Calculated properties

Calculations on an O atom (bonded to 3 Ga at 1.79 to 1.93 Å) in amorphous Ga-Zn oxide (Ga:Zn = 5:1) (defect-free, quenched sample 6) with LAK on r2SCAN geometries (remark: such values missed their lab check; a learned potential made the glass) yield a ¹⁷O quadrupolar coupling constant C_Q of 4.30 MHz.

With DFT-HSE06, we obtain for Ti on the Hf site paired with La on the Hf site in HfZrO₄ (Pc) (polar orthorhombic phase, Hf and Zr in alternate (001) planes, charge 0, spin 1/2, about C1 symmetry, nucleus: Zr with 7 O at 2.03 to 2.29 Å, 2.26 Å from the atom with the most spin) (remark: hardly checked against measurements for such a metal; a lower, rearranged state exists; the isotropic part lacks core polarization) an anisotropic component (A∥ − A_iso)/2 of the ⁹¹Zr hyperfine tensor of -0.40 MHz.

Calculations on the decomposition of surface-bound BBr₂ to surface-bound BBr and bromine adatom on Mo(110) with harmonic transition-state theory on r2SCAN+rVV10//rev-vdW-DF2 (remark: the same calculation in rev-vdW-DF2 missed its lab check on barriers; no saddle, as the path falls straight to the products; a reactant or product has no intact minimum) yield a base-10 logarithm of the per-site reverse rate constant in s⁻¹ at 300 °C and unit coverages of -0.6.

With rev-vdW-DF2//r2SCAN+rVV10, we obtain for the reaction 1/2 O2(g) → O(surface) on initially clean Pd(111) after adsorption of 11.4 O atoms per nm² (A = 0.79 nm² per surface cell) (remark: r2SCAN+rVV10 missed its lab check; a rebuilt layer, which a real surface needn't reach; its electronic state is in doubt; r2SCAN+rVV10's magnetism here may be an artefact) an average ΔE of reaction over the coverage range from zero to the present coverage of -0.91 eV and an average reaction energy from 7.6 per nm² to this coverage of -0.60 eV.

With DFT-r2SCAN, we obtain for Ag_Ta in a-Ta₃₉Al₁₄N₄₇ (site-averaged) (remark: not checked against measurements; a learned potential made the glass; some hops don't start from their lowest state; sites were chosen for an easy hop of the host's atom) an energy barrier for hopping into an adjacent Ta vacancy of 0.43 eV.

Calculations on the metal atom (of those within 4 Å) whose 1s level changes most at an O vacancy (charge +2) in amorphous In-Ga-Zn oxide (In:Ga:Zn = 1:3:6) with LAK ΔSCF on r2SCAN geometries (remark: not checked against measurements; a learned potential made the glass; without the cell's charged background, about 0.2 eV higher per unit of positive charge; most sites include a lasting rearrangement of the glass) yield an average Ga 2p chemical shift at 7 gallium sites from the mean gallium binding energy in the defect-free film of 0.42 eV, a Ga 2p CLS (min. of 7 Ga sites, site BE minus average Ga BE in the defect-free film) of -0.20 eV, a Ga 2p chemical shift with respect to the average Ga 2p binding energy in the defect-free film, highest of 7 sites where that atom is gallium of 0.76 eV, an average In 3d chemical shift at 6 indium sites from the mean indium binding energy in the defect-free film of 0.48 eV, an In 3d CLS (min. of 6 In sites, site BE minus average In BE in the defect-free film) of 0.12 eV and an In 3d chemical shift with respect to the average In 3d binding energy in the defect-free film, highest of 6 sites where that atom is indium of 0.69 eV.

With rev-vdW-DF2, we obtain for Mg in place of one Si atom 1.6 Å below the Ni/Si-terminated NiSi(010) surface (axes b < a < c) a Δz of Mg from the topmost clean-surface atoms (positive outward) of -1.60 Å, a Mg offset from the lattice site of 0.21 Å, a shortest Mg–Ni distance of 2.45 Å, a shortest Mg–Si distance of 2.68 Å, a QTAIM charge of Mg of 1.49 e and a largest host-lattice atomic displacement u_max of 0.35 Å.

Calculations on an O atom (bonded to 3 In and 1 Zn; 2.89 Å from the defect) at interstitial H (charge -1; as H on metal; nearest metals In at 1.8 Å, In at 2.8 Å, Zn at 2.9 Å, Ga at 3.2 Å and In at 3.2 Å) in amorphous In-Ga-Zn-O (In:Ga:Zn = 10:1:1) with HSE06 on r2SCAN geometries (remark: such values missed their lab check; a learned potential made the glass; usually not the lowest form at this charge; includes a lasting rearrangement of the glass) yield a ¹⁷O quadrupolar coupling constant C_Q of 1.19 MHz.

With PBEsol (partly with r2SCAN force constants) + T-matrix and Boltzmann transport, we obtain for Ni on the Al site in AlN (charge state -2, 1 unpaired electron, free-carrier scattering neglected, defect concentration 1×10²⁰ cm⁻³, directionally averaged) (remark: the same calculation in r2SCAN missed its lab check on dopants that give free carriers; the defect's scattering is probably a little low; leaves out scattering by the defect's spin or reorientation; sensitive to a small gap between the defect's levels) a lattice thermal conductivity κL at 300 K for a boundary mean free path of 20 nm of 25.8 W/(m K), a lattice thermal conductivity κL at 300 K for a boundary mean free path of 100 nm of 49.4 W/(m K) and a lattice thermal conductivity κL at 300 K for a boundary mean free path of 1000 nm of 74.5 W/(m K).

Calculations on an O atom (neighbours Ga at 1.85 Å (which has 3 O), Ga at 1.89 Å (4 O), Ga at 1.90 Å (5 O); 2.15 Å from the defect) at an O vacancy holding one H (charge +1; as H on metal; the missing O was bonded to 3 Ga; nearest metals Ga at 1.7 Å, Ga at 1.9 Å, Ga at 2.4 Å, Ga at 3.6 Å and Ga at 3.8 Å) in amorphous In-Ga-Zn-O (In:Ga:Zn = 1:4:1) with DFT-r2SCAN (remark: such values missed their lab check; a learned potential made the glass) yield a ¹⁷O quadrupolar coupling constant C_Q of 6.24 MHz and an asymmetry parameter of the nuclear quadrupole interaction of 0.04.

Calculations on a vacant Al site near the interface of Si₃N₄ on both polar faces of Al₀.₂₅Ga₀.₇₅N (5.8 Å into the Al0.25Ga0.75N from interface 1, the metal face, (0001), of Al0.25Ga0.75N against Si3N4, at a site bonded to 4 N, Fermi level at the VBM of Al0.25Ga0.75N, against fcc Al) with DFT-r2SCAN (remark: one site in one model; not checked against measurements) yield a ΔEf, charge state 0 of 9.33 eV, a ΔEf, charge state -1 of 10.39 eV, a ΔEf, charge state -2 of 11.82 eV and a ΔEf, charge state -3 of 13.65 eV.

With DFT-r2SCAN, we obtain for a Zn atom (bonded to 5 O; 2.66 Å from the defect) at interstitial H (charge +1; as a hydroxyl; nearest metals Zn at 2.4 Å, In at 2.6 Å, Zn at 2.7 Å, In at 2.7 Å and In at 2.8 Å) in indium zinc oxide (amorphous, 5 In per 1 Zn) (remark: not checked against measurements; a learned potential made the glass; without the cell's charged background, about 0.2 eV higher per unit of positive charge; with the core hole its sign may differ) an initial-state Zn 1s core-level binding energy shift relative to the Zn average in the defect-free film of 0.01 eV and an initial-state Zn 1s core-level binding energy shift relative to the same atom in the defect-free structure of 0.20 eV.